Simulation summary

Task: estimate the r²SCAN result for PtScSi<sub>3</sub> in P2/m.
Answer: unscreened Drude ħω_p 3.81 eV, lowest unscreened intraband plasma energy over electric-field directions 2.24 eV, ħω of the lowest plasmon 18.60 eV, percentage of solar radiation absorbed by an opaque slab 46 %, light transmittance τ<sub>v</sub> of a 10 nm layer 25 % and width of the photon-energy range with hyperbolic dispersion 0.00 eV

Task: estimate the HSE06 result for VHfAt<sub>6</sub> in P-31m.
Answer: calculated minimum direct band gap 2.33 eV and calculated E<sub>gap</sub> with SO coupling 1.71 eV

Task: estimate the r²SCAN result for silver(II) fluoride in Cmce.
Answer: mean Ag Bader volume 15.5 Å3 and mean F Bader volume 13.2 Å3

Task: estimate the r²SCAN result for CuCaSi in Imm2.
Answer: stiffness coefficient c<sub>44</sub> 46.9 GPa, stiffness coefficient c<sub>55</sub> 71.2 GPa and stiffness coefficient c<sub>66</sub> 45.8 GPa

Task: estimate the r2SCAN+rVV10 shifted to the HSE06 gap result for C<sub>5</sub>H<sub>9</sub>BCl<sub>3</sub>CuNO<sub>3</sub> in Cc.
Answer: long-wavelength refractive index 1.71, high-frequency dielectric constant 2.94, n at 589 nm 1.75, long-wavelength refractive-index anisotropy 0.135, birefringence Δn at 589 nm 0.145 and Abbe number 30

Q: What does r2SCAN+rVV10 give for SnCu<sub>2</sub>Tl<sub>2</sub>Br<sub>6</sub> in C2/m?
A: The m<sub>e</sub>* is 0.43 m₀.

Task: estimate the r²SCAN result for CuPdRuGe in F-43m.
Answer: 4d orbital population per Ru atom (occupied states) 7.6, centre of gravity of the occupied Ru 4d states with respect to the Fermi energy -2.26 eV, 4d orbital population per Pd atom (occupied states) 9.3, centre of gravity of the occupied Pd 4d states with respect to the Fermi energy -3.82 eV, 3d orbital population per Cu atom (occupied states) 9.7 and centre of gravity of the occupied Cu 3d states with respect to the Fermi energy -2.72 eV

Task: estimate the r²SCAN result for Ba2Cu3O4F2 in I4/mmm.
Answer: rigidity modulus 27.9 GPa, modulus of elasticity 73.7 GPa, lateral contraction ratio ν 0.32, crystal density 5.84 g cm⁻³, bulk modulus B 41.0 GPa and universal anisotropy index A^U 7.9